First-principles data

Calculations on Co substituting for As in Rh2Ni2AsP (P4mm) (1 in 4) with AM05 (remark: doubtful: it includes the strain energy of another functional's geometry) yield a ΔE_sub of 2.86 eV.
With r²SCAN, we obtain for CuNi3V4O14 (P1) a K_0 of 96 GPa.
Calculations on the (010) surface of Nb8Fe (Fmmm) (14.5 Å film) with HSE06 yield a work function Φ of 3.88 eV.
With PBEsol, we obtain for a (11-20)-oriented film of PbSnTe2 (≈9-Å-thick layer, film plane {110} in the underlying cubic frame, outermost Te exchanged for S) a valence band maximum below the vacuum level of 4.45 eV.
Calculations on a neutral Cd_Ge center in SrCd2Ge2 (I4/mmm) (25-atom cell, μ_i = μ_i(pure element)) with r²SCAN yield a defect formation enthalpy ΔH_f of -0.21 eV.
With PBEsol, we obtain for a neutral Vac_Al center in Ba3Au4Al4 (I-42m) (33-atom cell, μ_i = μ_i(pure element)) a defect formation enthalpy ΔH_f of 0.88 eV.
With mBEEF, we obtain for NpPd2Si2 (I4/mmm) (remark: not the ground state) a DOS near E_F (about ±0.4 eV) of 1.137 states/eV per atom, a DOS spin polarization near E_F of 47.01 % and a maximum site-projected spin moment of 3.687 Bohr magnetons.
With PBEsol, we obtain for Au3Sn3Bi2Sb (P1) a DOS near E_F (about ±0.4 eV) of 0.462 states/eV per atom and a ΔH_mix relative to AuSnSb (R3) and AuSnBi (R3) of -0.447 meV/atom.
Calculations on a neutral Te_Ga center (site 1 of 2) in In4Ga3Te6Se (P-1) (28-atom cell, μ_i = μ_i(pure element)) with r²SCAN yield a defect formation enthalpy ΔH_f of 0.86 eV.
Calculations on the (010) surface plane of BaMo2F8 (Immm) (slab thickness = 12.5 Å) with HSEsol (remark: not the ground state) yield a maximum site-projected spin moment of 1.926 Bohr magnetons.
With HISS, we obtain for a nanosheet of SnZnTe2 (P6_3mc) (2L) a calculated energy gap of 0.64 eV.
With r²SCAN, we obtain for a neutral Vac_C center (next to 6 Hf) in ordered Hf1.5Zr0.5CN (R3m) (32-site supercell) a mean radial displacement of the defect's first coordination shell (positive outward) of 0.054 angstrom and a max. displacement of host atoms of 0.056 angstrom.
Calculations on a P_Si center (next to 3 C) in Ge2SiC (Pm) (substituted fraction x = 1/6) with r²SCAN yield a ΔE_sub of 1.69 eV.
With r²SCAN, we obtain for a Cl_S center in a sheet of TaSSe (substituted fraction x = 1/12) a length of lattice vector a of 3.404 angstrom, a z_max − z_min of the atomic positions of 3.309 angstrom, a mean distance between the dopant and its 3 nearest neighbours of 2.616 angstrom and a change in the in-plane area per atom of -0.098 %.
Calculations on Cl substituting for Te (site 2 of 2) in Ga8Te2Se5S (P1) (1 in 4) with HSE06+D3(BJ) (remark: doubtful: it includes the strain energy of another functional's geometry) yield a ΔE_sub of 0.15 eV.
Calculations on the (10-10) surface plane of V2ZnN (P6_3/mmc) (slab thickness = 5.0 Å) with r²SCAN yield a mean NN distance of 2.092 angstrom, a film thickness measured between the outermost atomic centers of 6.185 angstrom and a shortest interatomic distance of 1.942 angstrom.